DFT results

SrGeS2 (R-3m); PET-OMat-S (machine-learned potential); elastic constant C$_{44}$: 46.25 GPa; ν$_{H}$: 0.244; longitudinal wave speed c$_{L}$ in a polycrystal: 5.095 km/s; transverse acoustic velocity v$_{T}$ in polycrystalline form: 2.964 km/s; θ$_{D}$^el: 338.3 K
Ga1 S4 Sr1 Tl1 (P4/nbm, No. 125); MACE-MPA-0 (machine-learned potential); arithmetic mean of the Voigt and Reuss shear moduli: 15.99 GPa; modulus of elasticity (Hill average): 40.75 GPa; elastic constant C$_{11}$: 45.31 GPa; elastic constant C$_{12}$: 21.64 GPa; elastic constant C$_{13}$: 12.44 GPa; elastic constant C$_{33}$: 94.71 GPa
In1 La1 Sn1 Zn1 (Pmmm, No. 47); LDA; ΔH$_{f}$: -0.46 eV per atom
ordered In$_{0.25}$Ga$_{0.75}$Te$_{0.75}$Se$_{0.25}$ (P3m1, No. 156), -0.75% biaxial strain in the (0001) plane; rVV10; cell volume per atom: 31.2 Å^3/atom
ordered HgGe$_{0.5}$Si$_{0.5}$As$_{2}$ (I-42m, No. 121); PET-MAD-S 1.6 (machine-learned potential); ΔH$_{f}$: 0.03 eV per atom
Cs3TlF4 (R3m), +1% biaxial strain in the (0001) plane; r2SCAN; E$_{strained}$ − E$_{unstrained}$: 0.515 meV atom⁻¹; direction-averaged in-plane stress σ$_{ip}$ (positive for tension): 0.310 GPa
Te1 Zn1 (P6$_{4}$22, No. 181), +2.4% biaxial strain in the (11-20) plane, other dimensions held; bond-order (force field) (remark: doubtful: it relaxed to a cell whose proportions differ from the given one's by over 8%); E$_{strained}$ − E$_{unstrained}$: 14.01 meV atom⁻¹; direction-averaged in-plane stress σ$_{ip}$ (positive for tension): 3.599 GPa
B2 N1 P1 (P-4m2, No. 115); HSE06; ΔH$_{f}$: -0.34 eV per atom